{"compound": "L11 PtPd", "system": "(11-20) surface, d_slab = 5.6 Å", "method": "DFT (r2SCAN)", "remark": "doubtful: it includes the strain energy of another functional's geometry", "surface energy σ [J m⁻²]": 2.01}
{"compound": "HfTiO4", "space_group": "P21212", "system": "(010) surface, 5.1 Å film", "method": "DFT (PBE)", "remark": "doubtful: it includes the strain energy of another functional's geometry", "surface energy σ [J m⁻²]": 1.01}
{"compound": "WZ InP", "system": "(11-20) surface, d_slab = 6.2 Å", "method": "PBE+D4", "remark": "doubtful: it includes the strain energy of another functional's geometry", "surface energy σ [J m⁻²]": 0.77, "measured": "InP (F-43m): surface energy = 0.86 J/m² ((110) face, fracture surface energy)"}
{"compound": "tetragonal Fe2B", "system": "(101) surface, d_slab = 4.8 Å", "method": "r²SCAN+rVV10", "remark": "doubtful: it includes the strain energy of another functional's geometry", "surface energy σ [J m⁻²]": 2.93}
{"compound": "CsRbGeF6", "space_group": "F-43m, no. 216", "system": "(110) surface, d_slab = 9.5 Å", "method": "DFT (LDA)", "remark": "doubtful: it includes the strain energy of another functional's geometry", "surface energy σ [J m⁻²]": 0.19}
{"compound": "ordered Mg0.2Cd0.2Hg0.6S", "space_group": "Imm2, no. 44", "system": "(100) surface, d_slab = 6.2 Å", "method": "DFT (PBEsol)", "surface energy σ [J m⁻²]": 0.38}
{"compound": "Cr2NCl", "space_group": "P3m1", "system": "(11-20) surface, 9.4 Å film", "method": "DFT (PBE)", "remark": "doubtful: it includes the strain energy of another functional's geometry", "surface energy σ [J m⁻²]": 0.61}
{"compound": "alpha-Cr", "system": "(111) surface, d_slab = 5.7 Å", "method": "ADP (force field)", "remark": "doubtful", "surface energy σ [J m⁻²]": 2.32, "measured": "Cr (bcc, Im-3m): mean surface energy = 2.2 J/m²"}
{"compound": "CoRuGeSi", "space_group": "P4mm, no. 99", "system": "(110) surface, d_slab = 4.4 Å", "method": "DFT (PBEsol)", "surface energy σ [J m⁻²]": 1.48}
{"compound": "InBi", "space_group": "P4/nmm, no. 129", "system": "(001) surface, d_slab = 19.5 Å", "method": "DFT (PBE)", "surface energy σ [J m⁻²]": 0.20}
{"compound": "ZrGeO4", "space_group": "C2/m, no. 12", "system": "(100) surface, d_slab = 5.6 Å", "method": "DFT (r2SCAN)", "surface energy σ [J m⁻²]": 0.74}
{"compound": "K", "space_group": "Im-3m", "system": "(110) surface, 3.7 Å film", "method": "DFT (PBEsol)", "surface energy σ [J m⁻²]": 0.12, "measured": "K (Im-3m): mean surface energy = 0.12 J/m²"}